- amorphous InGaZnO4 of low density (5.24 g/cm³), O atom (bonded to 1 In, 1 Ga and 2 Zn; 2.67 Å from the defect) at interstitial H (charge +1; as a hydroxyl; nearest metals Ga at 2.4 Å, Zn at 2.4 Å, In at 3.1 Å, Ga at 3.3 Å and Ga at 3.3 Å): r2SCAN (remark: such values missed their lab check; a learned potential made the glass) ¹⁷O NMR quadrupolar coupling parameter C_Q 2.90 MHz, quadrupolar asymmetry 0.50
- amorphous SiO2 with 4.1 OH per nm², reaction O-H* + HfCpCl3 → O-HfCl3* + CpH (HfCpCl3 = trichloro(cyclopentadienyl)hafnium) at a full inhibitor layer of bis(dimethylamino)dimethylsilane (bound by SiMe2(NMe2)2 + H* → SiC4H12N* + C2H7N; 2.1 per nm²), less one molecule per cell,, 1.45 nm² cell, gas at 10 Pa: transition-state theory on HSE06-D3(BJ)//r2SCAN+rVV10 (remark: not checked against measurements; one patch of a glass that a learned potential made; the reference layer relaxed to a lower form; the slab has a lower form; with estimated vibrations) log10(k/s⁻¹) from the adsorbed state at 250 °C -3.6